## TaVN2 in P-6
PBEsol results
lattice constant a: 5.040 Å
lattice constant c: 5.634 Å
density: 10.45 g/cm³
mean distance to the nearest neighbour: 1.975 Å
mean distance from Ta to its 6 nearest neighbours: 2.127 Å